Simulation summary

Ga2SeS2 [P-3m1]
functional: r2SCAN+rVV10
density: 4.37 g/cm3
cohesive energy: 3.66 eV atom⁻¹

CaZr4Al2C3 [P-3m1]
functional: r2SCAN
magnetic moment per atom: 0.0 μB/atom

yttrium zirconium nitride (Y2Zr2N3) [R-3m]
functional: r2SCAN
magnetic moment per atom: 0.0 μB/atom

Zr-Ga compound Zr2Ga [P6_3/mmc], oxygen at an interstitial site (O_{i})
functional: r2SCAN
interstitial oxygen binding energy: 4.03 eV
effective volume of one added oxygen atom: 8.5 Å^3
net cell magnetic moment change ΔM for one added O atom: 0.00 Bohr magnetons

potassium zinc sulfide (K2ZnS2) [Ibam], (101) surface plane
functional: r2SCAN
γ_surf: 0.4 J/m2

potassium gold sulfide (KAu3S2) [P-3m1]
functional: HSE06
computed direct band gap: 2.76 eV

sodium yttrium telluride (NaYTe2) [R-3m], (0001) surface plane
functional: r2SCAN+rVV10
γ_surf: 0.5 J/m2

silver zirconium tin sulfide (Ag4ZrSnS6) [P3]
functional: r2SCAN
formation energy from the elements: -0.6 eV atom⁻¹

Zn4Sb2Te3 [I4_1/amd]
functional: HSE06
computed direct band gap: 0.29 eV
computed band gap with SOC: 0.22 eV

Ni5Al3Si5 [R3m]
functional: r2SCAN
formation energy from the elements: -0.5 eV atom⁻¹

La2BeGeO6 [Fm-3m]
functional: DD-RSH-CAM with spin-orbit coupling
computed DD-RSH-CAM Eg(min. direct) − Eg(fundamental): 0.00 eV

RbBa7Sc4Nb4O24 [P-43m], element: O, temperature: 1200, vacancies: 2
functional: PET-MAD, by classical dynamics
base-10 logarithm of the oxygen tracer diffusivity D* (or its upper bound) at 1200 K and 2% vacancies on the O sublattice, by MD using a universal MLIP: -7.51 cm²/s
Arrhenius activation energy of oxygen diffusivity with 2% of oxygen sites unoccupied from MD simulations using a foundation potential: 0.69 eV